1. TiMo2S6 (space group Cm), nanosheet, N = 2 layers: HSE06+D3(BJ) calculated bandgap energy 0.47 eV
2. RhAl6Ge2 (space group P-62m), (10-10) face, slab thickness = 17.5 Å: MS-B86bl electron work function 3.73 eV
3. Ti3Fe (space group Cmcm), neutral Ti-site vacancy (15-fold site), 24-atom simulation cell: r2SCAN meta-GGA (remark: doubtful: the result may have an error that comes from the set-up or the analysis) mean outward displacement of first-shell atoms from the defect site -0.046 Å
4. Pt5NiGeSi2 (space group C2), neutral Pt antisite on the Ge site, 36-atom simulation cell: r2SCAN meta-GGA mean outward displacement of first-shell atoms from the defect site 0.069 Å, maximum host-atom displacement 0.100 Å
5. ordered Hf0.5Ti1.5Pd (space group P4mm): DFT (PBEsol) cell volume per atom 16.4 Å^3/atom
6. SrNiO3 (space group P63mc): PBEsol+DMFT maximum long-time d-shell magnetic moment in the paramagnetic phase 0.004 Bohr magnetons, maximum equal-time d-shell moment 1.175 Bohr magnetons
7. TiSi2NbC4 (space group P3m1), neutral Nb-site vacancy, 32-atom simulation cell: PBEsol+DMFT maximum long-time d-shell magnetic moment in the paramagnetic phase 0.071 Bohr magnetons, maximum equal-time d-shell moment 1.633 Bohr magnetons
8. Y4In2O (space group P2_1/m), substitutional C impurity at the O site, 1 in every 4 substituted: r2SCAN meta-GGA energy of substitution 6.32 eV
9. eta2-AlCu (space group C2/m), neutral Cu vacancy (site 2 of 3), 30-atom cell: rev-vdW-DF2 density of states within about 0.4 eV of the Fermi energy 0.208 states/eV per atom
10. ordered CdS0.5Te0.5 (space group Pmc2_1), (010) face, slab thickness = 7.5 Å: DFT (PBEsol) ionization energy 5.16 eV
11. Li2MgZnN2 (space group R3m), (11-20) face, slab thickness = 6.9 Å: PET-OMat-S (machine-learned potential) surface energy σ 1.03 J m-2
12. WV3SeTe7 (space group R3m), neutral V vacancy (site 2 of 3), 36-atom cell: r²SCAN+rVV10 maximum local spin moment 1.272 Bohr magnetons
13. Co3Zn (space group P4/mmm), (110) face, slab thickness = 8.9 Å: LDA (VWN) net spin moment 1.16 Bohr magnetons per atom
14. Y3ScIn4 (space group P4/mmm), (110) face, slab thickness = 12.9 Å: r²SCAN+rVV10 surface energy σ 1.12 J m-2
15. ScAu5 (space group P-62m), (10-10) face, slab thickness = 17.3 Å: SG4 electron work function 4.60 eV
16. Ni4AuS8 (space group F-43m), neutral S-site vacancy (3-fold site), 26-site supercell, all Δμ = 0 relative to the elemental phases: r2SCAN meta-GGA formation enthalpy 0.74 eV